{"compound": "hydroxylated hexagonal La₂O₃(0001) with a surface OH concentration of 10.0 × 10¹⁴ cm⁻²", "system": "surface O atom (bonded to 2 La, and to Zr of the adsorbate; 0.1 Å below the adsorbate-free surface's top heavy atom; one of 2 alike) beside the adsorbed product of the step O-H* + O-Zr(NMe2)3* → (O)2Zr(NMe2)2* + HNMe2 (earlier: Zr(NMe2)4 binds at O-H and loses NMe2 as HNMe2), adsorbed at an areal density of 0.83/nm²", "method": "HSE06 ΔSCF on r2SCAN+rVV10 geometries", "remark": "its lab check passed, but had no case like this; one of several forms of this termination; the surface is metastable, as it has a lower form; the product may have lower forms; a little less sure, as it converged slowly", "O 1s core-level binding energy (CLBE, from the surface's pre-adsorption vacuum level, aligned to one measured peak) [eV]": 532.40}
{"compound": "hydroxylated anatase TiO₂ (001) facet with 4.7 singly coordinated OH groups per nm²", "system": "surface O atom (bonded to H, and to C of the adsorbate; accepting an H bond from O, donating an H bond to O; 1.4 Å above the adsorbate-free surface's top heavy atom) beside reacted acetone (turned into C3H7O2 (with OH from the slab, on Ti)), adsorbed at an areal density of 0.78/nm²", "method": "r2SCAN ΔSCF on r2SCAN+rVV10 geometries", "remark": "the real surface's full reconstruction is left out; other products may be lower", "O 1s core-level binding energy (CLBE, from the surface's pre-adsorption vacuum level, aligned to one measured peak) [eV]": 538.28, "O 1s core-level shift with respect to the substrate line [eV]": 2.63, "initial-state component of the O 1s binding energy shift with respect to the substrate line [eV]": 0.57, "O 1s core-level shift from the substrate line (final-state part only) [eV]": 2.06}
{"compound": "hydroxylated (001) face of monoclinic-phase HfO₂ bearing 7.6 bridging OH groups per square nanometer", "system": "surface O atom (bonded to 2 Hf; accepting an H bond from O; 0.9 Å below the adsorbate-free surface's top heavy atom) beside the adsorbed product of the step O-H* + O-HfCl3* → (O)2HfCl2* + HCl (earlier: HfCl4 binds at O-H and loses Cl as HCl), adsorbed at an areal density of 0.95/nm²", "method": "PBEsol ΔSCF on r2SCAN+rVV10 geometries", "remark": "its lab check passed, but had no case like this; the product may have lower forms", "O 1s core-level binding energy (CLBE, from the surface's pre-adsorption vacuum level, aligned to one measured peak) [eV]": 534.74, "O 1s core-level shift with respect to the substrate line [eV]": -0.66}
{"compound": "bare (0001)-oriented cobalt surface", "system": "O atom (in C11H10Co2O5; bonded to C; O-C 1.14 Å) of the adsorbed product of the step CCTBA → CO* + C11H10Co2O5* (CCTBA dissociates at its Co-C bond), adsorbed at an areal density of 1.19/nm²", "method": "PBEsol ΔSCF on r2SCAN+rVV10 geometries", "remark": "its lab check passed, but had no case like this; the product may have lower forms; a charge-transfer final state, so the main line may lie higher", "E_B(O 1s) (E_F = 0, calibrated to one experimental line) [eV]": 532.64}
{"compound": "silanol-terminated SiO₂ (α-cristobalite, (101) face) with 4.9 single ≡Si–OH sites per nm²", "system": "surface O atom (bonded to H and Si, and to Mn of the adsorbate; level with the adsorbate-free surface's top heavy atom) beside the adsorbed product of the step O-H* + Mn(EtCp)2 → O-Mn(EtCp)* + EtCpH, adsorbed at an areal density of 0.61/nm²", "method": "r2SCAN ΔSCF on r2SCAN+rVV10 geometries", "remark": "its lab check passed, but had no case like this; the product may have lower forms", "O 1s core-level binding energy (CLBE, from the surface's pre-adsorption vacuum level, aligned to one measured peak) [eV]": 539.11, "O 1s core-level shift with respect to the substrate line [eV]": 1.14, "initial-state component of the O 1s binding energy shift with respect to the substrate line [eV]": 0.95, "O 1s core-level shift from the substrate line (final-state part only) [eV]": 0.19}
{"compound": "bare (110)-oriented molybdenum surface", "system": "O atom (bonded to N, and to Mo of the surface) of intact adsorbed Co(CO)3(NO), adsorbed at an areal density of 0.89/nm²", "method": "PBEsol ΔSCF on r2SCAN+rVV10 geometries", "remark": "its lab check passed, but had no case like this", "E_B(O 1s) (E_F = 0, calibrated to one experimental line) [eV]": 530.76}
{"compound": "(2×1)-reconstructed Ge(100) surface with one Ge–OH and one Ge–H per dimer, all Ge–OH on the same side of the row", "system": "surface O atom (bonded to H and Ge, and to Al of the adsorbate; level with the adsorbate-free surface's top heavy atom) beside the adsorbed product of the step O-H* + AlCl3 → O-AlCl2* + HCl, adsorbed at an areal density of 0.78/nm²", "method": "r2SCAN ΔSCF on r2SCAN+rVV10 geometries", "remark": "its lab check passed, but had no case like this; the product may have lower forms", "O 1s core-level binding energy (CLBE, from the surface's pre-adsorption vacuum level, aligned to one measured peak) [eV]": 537.63}
{"compound": "bare W(110)", "system": "O atom (in C5H7CuO2; bonded to C and Cu) of the adsorbed product of the step Cu(acac)2 → Cu(acac)* + acac*, coverage 0.88 per nm²", "method": "PBEsol ΔSCF on r2SCAN+rVV10 geometries", "remark": "its lab check passed, but had no case like this; the product may have lower forms", "E_B(O 1s) (E_F = 0, calibrated to one experimental line) [eV]": 531.37}
{"compound": "bare Pt(111)", "system": "O atom (bonded to H and C) of intact adsorbed acetic acid, coverage 0.94 per nm²", "method": "RPBE ΔSCF on r2SCAN+rVV10 geometries", "E_B(O 1s) (E_F = 0, calibrated to one experimental line) [eV]": 532.95}
{"compound": "amorphous Al₂O₃ with 7.2 OH groups/nm²", "system": "surface O atom (bonded to H and 2 Al; donating an H bond to O; 3.4 Å below the adsorbate-free surface's top heavy atom) beside intact adsorbed Hf(MeCp)2Me(OMe), adsorbed at an areal density of 0.45/nm²", "method": "HSE06 ΔSCF on r2SCAN+rVV10 geometries", "remark": "its lab check passed, but had no case like this; one small patch, and a learned potential made the glass; the surface is metastable, as it has a lower form; a bond of the surface opens", "O 1s core-level binding energy (CLBE, from the surface's pre-adsorption vacuum level, aligned to one measured peak) [eV]": 536.77, "O 1s core-level shift with respect to the substrate line [eV]": 0.78}
{"compound": "(2×1)-reconstructed Si(100) surface with one Si–OH and one Si–H per dimer, all Si–OH on the same side of the row", "system": "surface O atom (bonded to Si, and to Ga of the adsorbate; level with the adsorbate-free surface's top heavy atom) beside the adsorbed product of the step O-H* + GaMe3 → O-GaMe2* + CH4, adsorbed at an areal density of 0.85/nm²", "method": "PBEsol ΔSCF on r2SCAN+rVV10 geometries", "remark": "its lab check passed, but had no case like this; the surface is metastable, as it has a lower form; the product may have lower forms", "O 1s core-level binding energy (CLBE, from the surface's pre-adsorption vacuum level, aligned to one measured peak) [eV]": 534.71}
{"compound": "hydroxylated wz-ZnO(0001) (5.6 μ-OH nm⁻²)", "system": "surface O atom (bonded to 2 H and Zn; donating an H bond to O; 0.6 Å above the adsorbate-free surface's top heavy atom) beside reacted TaCl5 (split into Cl4Ta (on O and Zn) and Cl (on Zn)), adsorbed at an areal density of 0.92/nm²", "method": "r2SCAN ΔSCF on r2SCAN+rVV10 geometries", "remark": "its lab check passed, but had no case like this; the slab has an unscreened polarization field; the slab's own field lowers the top's lines by roughly 0.2 eV against the substrate's; other products may be lower", "O 1s core-level binding energy (CLBE, from the surface's pre-adsorption vacuum level, aligned to one measured peak) [eV]": 536.88, "O 1s core-level shift with respect to the substrate line [eV]": 3.60, "initial-state component of the O 1s binding energy shift with respect to the substrate line [eV]": 1.62}